Computed values

compound; theory; equilibrium interface separation deq [Å]
Sn(100) on ZrO2(110) (polar orthorhombic hafnia structure); r2SCAN+rVV10; 2.43
CuZn(110) on top of TiO2-terminated SrTiO3(001); r2SCAN+rVV10; 2.49